rearranged m-ZrO2(001) slab with HF adsorbed on the bare surface at an areal density of 11.2 nm⁻², lateral cell area of 1.07 nm²
functional: r²SCAN+rVV10
remark: a rebuilt layer, which a real surface needn't reach
highest occupied level of the slab's upper half (relative to vacuum): -7.32 eV
lowest unoccupied level of the slab's upper half (relative to vacuum): -2.81 eV

initially bare monoclinic HfO2 (-111) surface at a HBr coverage of 5.3 nm⁻², lateral cell area of 1.31 nm²
functional: r²SCAN+rVV10
remark: a rebuilt layer, which a real surface needn't reach
highest occupied level of the slab's upper half (relative to vacuum): -7.18 eV
lowest unoccupied level of the slab's upper half (relative to vacuum): -3.42 eV

AlN(10-10), with one NH2 on each top Al and one H on each top N, after replacing 4.3 NH2 per nm² by Br, 0.93 nm² cell
functional: r²SCAN+rVV10
highest occupied level of the slab's upper half (relative to vacuum): -6.29 eV
lowest unoccupied level of the slab's upper half (relative to vacuum): -1.54 eV

mono-H-terminated Ge(100)-(2×1) (one H bonded to each dimer atom), lateral cell area of 1.28 nm²
functional: HSE06//r²SCAN+rVV10
highest occupied level of the slab's upper half (relative to vacuum): -5.09 eV
lowest unoccupied level of the slab's upper half (relative to vacuum): -3.35 eV

initially bare monoclinic WO3 (001) surface at a HF coverage of 2.8 nm⁻², lateral cell area of 1.08 nm²
functional: HSE06//r²SCAN+rVV10
highest occupied level of the slab's upper half (relative to vacuum): -9.22 eV
lowest unoccupied level of the slab's upper half (relative to vacuum): -6.21 eV

initially bare InP(110), after adsorbing 10.9 Cl per nm², 1.47 nm² cell
functional: HSE06//r²SCAN+rVV10
remark: a rebuilt layer, which a real surface needn't reach; r2SCAN+rVV10 missed its lab check on level shifts
highest occupied level of the slab's upper half (relative to vacuum): -7.30 eV
lowest unoccupied level of the slab's upper half (relative to vacuum): -5.20 eV

HF/anatase-TiO2(001) (coverage 5.5 nm⁻², clean starting surface), lateral cell area of 1.28 nm²
functional: HSE06//r²SCAN+rVV10
remark: a rebuilt layer, which a real surface needn't reach; the starting surface has a lower form
highest occupied level of the slab's upper half (relative to vacuum): -8.15 eV
lowest unoccupied level of the slab's upper half (relative to vacuum): -4.33 eV

HCl-loaded (2.0 per nm²) GaN(10-10) with one OH bound to each top Ga and one H bound to each top N, lateral cell area of 0.99 nm²
functional: HSE06//r²SCAN+rVV10
highest occupied level of the slab's upper half (relative to vacuum): -7.50 eV
lowest unoccupied level of the slab's upper half (relative to vacuum): -3.65 eV

initially bare hexagonal La2O3(0001), after adsorbing 3.3 HCl per nm², 1.20 nm² cell
functional: HSE06//r²SCAN+rVV10
remark: a rebuilt layer, which a real surface needn't reach
highest occupied level of the slab's upper half (relative to vacuum): -6.97 eV
lowest unoccupied level of the slab's upper half (relative to vacuum): -1.93 eV

initially clean (1-102) facet of α-phase Al2O3 with HF adsorbed to a surface density of 0.8 × 10¹⁴ molecules/cm², lateral cell area of 1.22 nm²
functional: r²SCAN+rVV10
highest occupied level of the slab's upper half (relative to vacuum): -6.78 eV
lowest unoccupied level of the slab's upper half (relative to vacuum): -1.88 eV